First-principles data

crystal & symmetry & method & result \\
\hline
TlOsO3 & R-3 & r2SCAN+rVV10 & energy cost of exfoliation per unit area (ΔE_exf) 19.8 meV/Å²; layer exfoliation energy (ΔE_exf) 48 meV/atom; ionization potential of the 2D sheet 4.48 eV; electron affinity of an isolated layer 3.19 eV \\
Bi4O4I3Cl & Amm2 & r2SCAN+rVV10 & energy cost of exfoliation per unit area (ΔE_exf) 15.8 meV/Å²; layer exfoliation energy (ΔE_exf) 41 meV/atom; vacuum level difference between the two sides of the monolayer 0.12 eV \\
antimony sulfide & R3̄m & r2SCAN+rVV10 & energy cost of exfoliation per unit area (ΔE_exf) 18.0 meV/Å²; layer exfoliation energy (ΔE_exf) 47 meV/atom; ionization potential of the 2D sheet 5.97 eV \\
Sr₄Te₃ & R3̄m & r2SCAN+rVV10 & energy cost of exfoliation per unit area (ΔE_exf) 67.4 meV/Å²; layer exfoliation energy (ΔE_exf) 180 meV/atom; density of states D(EF) of the free-standing layer 0.55 per eV per atom; monolayer work function 3.50 eV; monolayer thickness between outermost atomic centers 11.87 Å \\
Ge2SeS & P21/m & r2SCAN+rVV10 & energy cost of exfoliation per unit area (ΔE_exf) 30.1 meV/Å²; layer exfoliation energy (ΔE_exf) 126 meV/atom; ionization potential of the 2D sheet 5.25 eV; electron affinity of an isolated layer 3.39 eV \\
BaSrPtSi & R3m & r2SCAN+rVV10 & energy cost of exfoliation per unit area (ΔE_exf) 39.4 meV/Å²; layer exfoliation energy (ΔE_exf) 157 meV/atom; monolayer work function 2.83 eV; monolayer thickness between outermost atomic centers 3.97 Å; layer strain upon isolation from the bulk 2.4 % \\
F₆Pd₂Sr & C2/m & r2SCAN+rVV10 & energy cost of exfoliation per unit area (ΔE_exf) 19.3 meV/Å²; layer exfoliation energy (ΔE_exf) 55 meV/atom; E_exf (lower-energy stacking) 20.5 meV/Å²; ionization potential of the 2D sheet 6.99 eV \\
Ag₂Br₆Te & R3̄ & r2SCAN+rVV10 & energy cost of exfoliation per unit area (ΔE_exf) 13.4 meV/Å²; layer exfoliation energy (ΔE_exf) 63 meV/atom; ionization potential of the 2D sheet 6.66 eV \\
Cl₂CrFeO₂ & Pmm2 & r2SCAN+U+rVV10 & energy cost of exfoliation per unit area (ΔE_exf) 14.9 meV/Å²; layer exfoliation energy (ΔE_exf) 31 meV/atom; vacuum level difference between the two sides of the monolayer 0.04 eV; monolayer total magnetic moment 3 μB per formula unit \\
Cl₆MgV₂ & C2/m & r2SCAN+U+rVV10 & energy cost of exfoliation per unit area (ΔE_exf) 12.7 meV/Å²; layer exfoliation energy (ΔE_exf) 47 meV/atom; ionization potential of the 2D sheet 6.09 eV; electron affinity of an isolated layer 2.73 eV \\
Li3PoO3(OH) & P21/m & r2SCAN+rVV10 & energy cost of exfoliation per unit area (ΔE_exf) 36.0 meV/Å²; layer exfoliation energy (ΔE_exf) 70 meV/atom; rigid-layer exfoliation energy 45.5 meV/Å² \\
Br₄Fe₃O₄Sb₂ & Cmce & r2SCAN+U+rVV10 & energy cost of exfoliation per unit area (ΔE_exf) 16.5 meV/Å²; layer exfoliation energy (ΔE_exf) 58 meV/atom; ionization potential of the 2D sheet 6.24 eV \\
B2S3 & P21/c & r2SCAN+rVV10 & energy cost of exfoliation per unit area (ΔE_exf) 13.2 meV/Å²; layer exfoliation energy (ΔE_exf) 75 meV/atom; ionization potential of the 2D sheet 6.71 eV; electron affinity of an isolated layer 3.66 eV; monolayer thickness between outermost atomic centers 1.84 Å \\
SrBi5O9 & P1 & r2SCAN+rVV10 & energy cost of exfoliation per unit area (ΔE_exf) 31.3 meV/Å²; layer exfoliation energy (ΔE_exf) 57 meV/atom; rigid-layer exfoliation energy 42.0 meV/Å²; vacuum level difference between the two sides of the monolayer 0.69 eV \\
AuITe & P2₁/c & r2SCAN+rVV10 & energy cost of exfoliation per unit area (ΔE_exf) 16.5 meV/Å²; layer exfoliation energy (ΔE_exf) 77 meV/atom; ionization potential of the 2D sheet 6.12 eV \\
Pb4Bi2Te2Se5 & R-3m & r2SCAN+rVV10 & energy cost of exfoliation per unit area (ΔE_exf) 18.6 meV/Å²; layer exfoliation energy (ΔE_exf) 23 meV/atom; ionization potential of the 2D sheet 5.34 eV; electron affinity of an isolated layer 4.51 eV \\